DFT results

crystal, symmetry, case, theory, remark, result
Ta6/Cu(100), -, "lowest form found, unreacted with the surface", r²SCAN+rVV10, "this method missed its lab check; a larger cell may hold a lower, longer shape; rests on an intact structure that is metastable against reacting with the surface", "Eb = [n E_adatom/slab − E_cluster/slab − (n − 1) E_slab]/n 1.97 eV; E_(N−1) + E1 − EN (adsorbed clusters and isolated adatom) 2.36 eV; formation energy per atom relative to the bulk metal 1.74 eV; cohesive energy per atom of the adsorbed cluster, including its bonding to the surface, vs. free atoms (positive = bound) 6.57 eV; fragmentation energy into adsorbed clusters of 4 and 2 atoms 2.30 eV; fragmentation energy into adsorbed clusters of 3 and 3 atoms 2.62 eV"
the second intermediate in the aqueous cleavage of the Hf-O bond of Hf(OH)3-OY(OH)2(H2O) (a cluster model of doped or mixed HfO2) by HF with H3O⁺, -, "3 further explicit waters, etchant at 1 mol/L, its parts already together, a path on which the metal first binds the new group; at this point: with the bond whole and a new group other than water on the metal", ωB97M-V/SMD//B3LYP-D4, -, WBI(Hf–O_leaving) 0.18; partial charge on the central Hf from IAO population analysis 1.77 e; IAO-derived partial atomic charge on the O being displaced -0.67 e; Wiberg bond order of the new Hf–F bond 0.62
the gas-phase reaction Al(CH3CH(CH2)CH3)2(CH3) → Al(CH3CH(CH2)CH3)(CH3)2 + CH3CHCH2, -, -, transition-state theory on ωB97M(2)//PBE0-D3(BJ) with Lindemann falloff, the same calculation in ωB97M-V missed its lab check on main-group rates, "log10 k(T, p) in s⁻¹ for T = 300 °C, p = 100 Pa, bath gas N2 -1.6"
2H-WS2, P63/mmc, "Sn on S's site, in the growth that favours it most, with chemical potentials relative to the elements of 0 eV for Sn and -1.37 eV for S", r²SCAN+rVV10 with HSE06 band edges, not converged with the cell's size; the defect may not keep this charge in a larger cell; not checked against measurements, "E_f(q = +2, EF = E_VBM) 2.53 eV"
clean (110) facet of W, -, "reaction [C2H3O2]* + Mo(cht)(CO)3 → [C2H3O2]Mo(cht)(CO)2* + CO (Mo(cht)(CO)3 = tricarbonyl(cycloheptatriene)molybdenum) at a full inhibitor layer of acetic acid (bound by AcOH → C2H3O2* + ½ H2; 7.4 per nm²), less one molecule per cell,, 1.48 nm² cell", rev-vdW-DF2//r²SCAN+rVV10, not checked against measurements, "energy of the adsorbed products relative to the separated reactants 1.69 eV; overall reaction energy, separated reactants to separated products 1.81 eV"
a-SiO2 with 4.1 surface OH sites per nm², -, "etch step (*O)2SiF2 + CH2F2(g) → (*O)SiF3 + *OCH2F (CH2F2 breaking the Si-O back bond; once the site has reacted with 1 HF), at the Si that starts bonded to F at 1.57, F at 1.58, O at 1.60 and O at 1.61 Å, whose 1.61 Å bond breaks, 1.45 nm² cell", HSE06-D3(BJ)//r²SCAN+rVV10 with a CCSD(T) cluster correction, "not checked against measurements; one patch of a glass that a learned potential made; one site of one small amorphous model; the surface is metastable, as it has a lower form", E_ads of the reactant (negative if bound) -0.44 eV; relative energy of the product (separated reactants = 0) -0.41 eV
amorphous InGaZnO4 (a-InGaZnO4), -, "Ga atom (bonded to 6 O at 1.92 to 2.23 Å), defect-free, quenched sample 6", LAK on r²SCAN geometries, such values missed their lab check; a learned potential made the glass, quadrupole interaction constant C_Q of the ⁷¹Ga nucleus 11.9 MHz
"yttrium-doped HfO2 in the polar Pca2_1 phase, Y on 6.25% of cation sites with compensating V_O on 1.56% of O sites", -, "(111) film at +2% biaxial strain, one quasi-random Hf30Y2O63 cell, single domain, axis 1 the long one and 3 along the polarization as counted from fluorite", r²SCAN, not checked against measurements, C11 257 GPa; C22 370 GPa; C33 371 GPa; C23 107 GPa; C13 61 GPa; C12 89 GPa
monoclinic HfO2, P21/c, "interstitial H next to interstitial N, charge +1, spin 1/2, about C1 symmetry, nucleus: H with 1 N at 1.05 Å and 1 Hf at 2.48 Å, part of the defect, 1.05 Å from the atom with the most spin", DD-PBE0 on HSE06 geometries, this charge is never the stable one, A_iso(¹H) -43.9 MHz; T(¹H) (A∥ = A_iso + 2T) 24.0 MHz; atomic spin population (Voronoi partitioning) 0.037 electrons
decomposition of adsorbed Al(N(CH3)2)2Cl to adsorbed Al(N(CH3)2)2 and adsorbed Cl on CoAl(110) terminated by both Al and Co, -, -, RPBE//rev-vdW-DF2, "the barrier may be far too high, as the path may not begin at the reactant's lowest pose", activation energy from the adsorbed reactant 0.29 eV; ETS relative to the gas-phase reactant -0.69 eV
[VF6]3- (solvent: water), -, "octahedral, triplet", ωB97M-V/SMD//B3LYP-D4 with no outer waters, -, E_HOMO -7.703 eV; E_LUMO (possibly a diffuse state) 1.187 eV; ΔG_solv (implicit solvent) -1907.1 kJ mol⁻¹; magnitude of the dipole moment with the center of mass as origin 0.01 D
"thermal ALD of MoSi2 on Si-terminated tetragonal MoSi2(112) from Mo((CH3)3CN)2(N(CH3)2)2, then SiCl4, then H2", -, "doses: 10 Pa for 2 s then 100 Pa for 10 s then 100 Pa for 10 s, with 5 s purges", a mean-field microkinetic model on RPBE//rev-vdW-DF2 (worse than guessing on published processes), "this model missed its lab check; growth from the precursor alone may be false; the model has no sink for the precursor's carbon, so any that stays limits growth; saturation is unsure, as dense layers rebuild the surface; no growth of MoSi2; that may be false, as this functional puts deposition too far uphill", net Mo atom uptake per ALD cycle at 400 °C 0.00 atoms/nm²; net Si atom uptake per ALD cycle at 400 °C 0.00 atoms/nm²
clean (0001) facet of Ru, -, "reaction Ru(cymene)(chd) → Ru(cymene)* + chd* (Ru(cymene)(chd) = (1,3-cyclohexadiene)(p-cymene)ruthenium), 1.01 nm² cell", r²SCAN+rVV10, not checked against measurements, "reaction energy before product desorption, relative to the separated reactants, with the surface annealed -4.32 eV"
zinc-blende GaAs, F-43m, "vacancy of As next to a vacancy of Ga, charge -1, spin 1/2, about Cs symmetry, nucleus: As with 4 Ga at 2.45 to 2.46 Å, 6.21 Å from the atom with the most spin, mean of 2 alike", DD-PBE0 on HSE06 geometries, this charge is never the stable one; the isotropic part lacks core polarization, "⁷⁵As isotropic hfcc 28.4 MHz; b(⁷⁵As) (anisotropic hf term, A∥ = a + 2b) 4.66 MHz"
gas-phase reaction BF2(OH) → BF(OH) + F, -, -, a collision-limit estimate on r²SCAN-D4//PBE0-D3(BJ), not checked against measurements, log10 of the upper limit to the high-pressure-limit rate constant (s⁻¹) at 200 °C -58.4; log10 of the upper limit to the high-pressure-limit rate constant (s⁻¹) at 300 °C -45.2; log10 of the upper limit to the high-pressure-limit rate constant (s⁻¹) at 400 °C -35.9
"Si-doped GaN (P63mc, 6.25% of N sites substituted, 2.7×10²¹ cm⁻³)", -, "periodic array of neutral dopants, at the undoped r2SCAN lattice, no spin-orbit coupling", LAK on r²SCAN geometries, not checked against measurements; the valence band edge is ill-defined, computed mean energy of the third-lowest majority-spin impurity band in the gap (above the valence band edge) 1.21 eV; computed bottom of the third-lowest majority-spin impurity band in the gap (above the valence band edge) 0.63 eV; computed top of the third-lowest majority-spin impurity band in the gap (above the valence band edge) 1.74 eV; filling of the third-lowest majority-spin impurity band in the gap 81 %; share on Si of the third-lowest majority-spin impurity band in the gap 26 %; share on Si's neighbors of the third-lowest majority-spin impurity band in the gap 32 %
W substituting for one Si atom in the outermost atomic layer of Si-terminated TaSi2(10-12), -, -, BEEF-vdW on rescaled rev-vdW-DF2 geometries, the same calculation in rev-vdW-DF2 missed its lab check on pure metals, "E_f(W_Si) with respect to solid W and Si 2.99 eV; E_seg (vs. equivalent site 4.2 Å deep, negative when this site is preferred) 0.64 eV"
amorphous In2O3 (a-In2O3), -, "H atom (neighbours In at 1.73 Å (which has 4 O), In at 2.00 Å (5 O); nearest O at 2.32 and 2.75 Å) at interstitial H (charge -1; as H on metal; nearest metals In at 1.7 Å, In at 2.0 Å, In at 3.0 Å, In at 3.1 Å and In at 3.1 Å)", HSE06 on r²SCAN geometries, "such values missed their lab check, which had only other elements; a learned potential made the glass; usually not the lowest form at this charge; includes a lasting rearrangement of the glass", C_Q(²H) 0.071 MHz; asymmetry parameter of the nuclear quadrupole interaction 0.27
aqueous oxidation of the Si-Si bond of Si(GeH3)(SiH3)(OH)-SiH3 (a cluster model of SiGe) by peracetic acid, -, "3 further explicit waters, etchant at 1 mol/L, an alternative to the lowest path found, multistep oxidation", ωB97M-V/SMD//B3LYP-D4, this method missed its lab check, largest free energy barrier at 25 °C measured from the reactants or any preceding minimum 94.0 kJ mol⁻¹
gas-phase reaction e + HOCO → C(OH) + O⁺ + 2e, -, parent molecule: hydroxyformyl radical, r²SCAN-D4//ωB97X-D3(BJ), not checked against measurements, thermochemical reaction threshold ΔE(0 K) 20.47 eV
bilayer of WSSe (S-W-Se from the bottom) with its upper layer shifted 7/12 of the cell's long diagonal from AbA AbA stacking, -, "sites lettered from the bottom, anions in capitals, AbA BcB is at 1/3", r²SCAN+rVV10, not checked against measurements, ΔE_tot w.r.t. AbA BcB stacking 12.30 meV per unit cell; distance from the top atomic plane of the lower layer to the bottom atomic plane of the upper layer 3.280 angstrom; potential step (top vacuum minus bottom vacuum) 1400.4 mV
stepped Rh(211) with one Rh atom at a depth of 4.5 Å replaced by Ru, -, -, rev-vdW-DF2, this method missed its lab check on pure metals, E_f(Ru_Rh) with respect to solid Ru and Rh 0.04 eV
wurtzite GaN containing 33.3 at.% indium relative to total cations, -, "(0001) film at -2% biaxial strain, one quasi-random Ga32In16N48 cell", PBEsol, not checked against measurements, piezoelectrically stiffened longitudinal sound velocity along the c axis 7.29 km/s
gaseous MnI(CO)2⁻, -, "quartet, anion of: dicarbonyliodomanganese", ωB97X-D3(BJ), -, Mn–I separation 2.589 angstrom; distance from the manganese centre to a ligand carbon atom 1.904 angstrom; C–Mn–C interatomic angle 77 °; C–Mn–I angle 141 °
monoclinic Ga2O3, -, "V_{O}, on the O site with 4 Ga neighbours at a mean 2.01 Å, net spin 0 μB at charge +2 and 1 μB at charge +1, in a metastable form at charge +1", HSE06 + one-dimensional multiphonon theory, "one charge is never the lowest (negative U); from an extrapolated curve; near or past the s-wave limit, so it only shows fast capture; such values missed their lab check badly, and real capture can be far faster", "direct nonradiative multiphonon electron capture cross section at room temperature, initial charge state +2 3.4e-13 cm²; direct nonradiative multiphonon electron capture cross section at T = 150 K, initial charge state +2 1.9e-13 cm²; direct nonradiative multiphonon electron capture cross section at T = 450 K, initial charge state +2 4.4e-13 cm²; electron capture coefficient Cn at room temperature by direct multiphonon capture, initial charge state +2 7.6e-06 cm³/s; thermal activation energy of σn near 300 K, electron capture at q = +2 0.02 eV"
formation of acac* and Si(CH3)2* from Si(CH3)2(OC(CH3)(CHC(CH3)(O)))* on the (110) surface of molybdenum, -, acac: acetylacetonate, optB88-vdW//rev-vdW-DF2, not checked against measurements, ΔrE for separately adsorbed species -0.24 eV
"NH2/NH-terminated amorphous Si3N4 (4.3 NH2/nm², 4.3 NH/nm²)", -, "reaction [C5H7O2]* + Ru(dmbd)(CO)3 → [C5H7O2]Ru(dmbd)(CO)2* + CO (Ru(dmbd)(CO)3 = tricarbonyl(2,3-dimethylbutadiene)ruthenium) at a full inhibitor layer of acetylacetone (enol) (bound by Hacac + NH2* → C5H7O2* + NH3; 3.4 per nm²), less one molecule per cell,, 1.16 nm² cell", ωB97M-V//r²SCAN+rVV10, not checked against measurements; its edge-sharing tetrahedra may be unusually reactive; one patch of a glass that a learned potential made; the slab has a lower form, "energy of the adsorbed products relative to the separated reactants 0.34 eV; overall reaction energy, separated reactants to separated products 0.52 eV"
isolated system of one neutral yttrium atom and one neutral cesium atom, -, "lowest electronic state found, head-on collision, by centre-of-mass energy", scalar-relativistic CCSD(T), "not checked against measurements; less sure, as one determinant describes the pair poorly", classical turning point at 1 eV 2.658 angstrom; classical turning point at 3 eV 2.344 angstrom
dissociative electron attachment to gas-phase RuO2F2 yielding RuOF2⁻ + O, -, -, r²SCAN-D4//ωB97X-D3(BJ), not checked against measurements, thermochemical reaction threshold ΔE(0 K) 1.73 eV
gaseous Al(GeH3)Cl2, -, name: dichloro(germyl)aluminium, ωB97M-V without VV10//ωB97X-D3(BJ), not checked against measurements, "α_iso (static, electronic) 13.2 Å³"
elementary step SiBrN(CH3)2(ad) → N(CH3)2(ad) + SiBr(ad) on TiSi(210) terminated by Si atoms (axis order b < c < a), -, -, r²SCAN+rVV10//rev-vdW-DF2, not checked against measurements, ΔrE for separately adsorbed species 0.62 eV
Ge, "Fd-3m, #227", "1/2[1-10](111) slip, in the shuffle set, under 2% tensile biaxial strain in the plane", r²SCAN, not checked against measurements, "unstable stacking fault energy γ_usf with in-plane relaxation also allowed 1470 mJ/m²; u_max/u_slip on the γ-line, relaxed both normal to the plane and sideways 0.5"